First-principles data

crystal; symmetry; system; method; result
wurtzite ZnTe; P63mc; In substituting for Zn, under +0.8% of biaxial strain in the (0001) plane, 1 in 18; DFT-PBE; "length of lattice vector a 4.395 angstrom; cell length c 7.215 angstrom; average distance from the dopant site to its 4 nearest neighbors 2.915 angstrom; ΔV_atom/V_atom 1.008 %"
CoSi2; -; slab model of the (110) surface, approximately 8 Å thick, with Cu on the outermost Si sites; DFT-PBEsol; "N(E) within ~0.2 eV of E_F 0.735 states/eV per atom; degree of spin polarisation around E_F -10.29 %; maximum site-projected spin moment 0.415 μB"
Zn2CdO3; #156; lithium substitutional on zinc (site 3 of 4), 1-in-12 replacement; DFT-PBE; "calculated largest spacing between adjacent energy levels near the Fermi level 0.240 eV; calculated energy gap between occupied and unoccupied states 0.000 eV"
ordered MgPbS0.5Se1.5; #1; neutral missing sulfur atom (next to 2 Mg and 4 Pb), relative to the pure elements, supercell of 32 atoms; PET-OMat-S (machine-learned potential); formation energy 2.47 eV